compound & symmetry & method & result \\
\hline
MgHgTe$_2$ & P3m1, trigonal & r2SCAN+rVV10 & hole effective mass in the ab plane 0.56 m_0; hole effective mass along the c axis 2.2 m_0 \\
NaBa$_2$CeS$_4$ & P2/m, monoclinic & r2SCAN+rVV10 & net spin moment 0.12 μB per atom \\